Computed values

Q: What does r2SCAN give for Al at the Σ11 (332)[1-10] symmetric tilt grain boundary in fcc Cu (substituting on the most open Cu site, one solute atom per 1.20 nm²) (remark: this method missed its lab check)?
A: The solute binding energy relative to a substitutional site in bulk Cu, negative if bound is -0.12 eV.

Q: What does RPBE give for P at the Cu/TiN coincidence phase boundary with (111) planes facing each other and N-terminated TiN (one solute atom per 0.66 nm², with TiN strained -2.4% and -2.4% to fit a 4:3 surface-cell match at 30° rotation) (remark: not checked against measurements; an idealized interface, with no sites tried inside the TiN)?
A: The E_seg at the most favorable segregation site, relative to a substitutional site in bulk Cu (negative if bound) is -0.23 eV.

Task: estimate the r2SCAN result for Zr segregant at the N-terminated Cu(111)/WC-type TaN(0001) coincidence interface (on the most loosely packed Cu site, 0.66 nm²/solute, 4:3 matched surface cells, rotated 30°, TaN strained by -0.6%/-0.6%) (remark: not checked against measurements; an idealized interface, with no sites tried inside the TaN; the two sides sheared, so it depends on the coverage).
Answer: solute binding energy relative to a substitutional site in bulk Cu, negative if bound 0.08 eV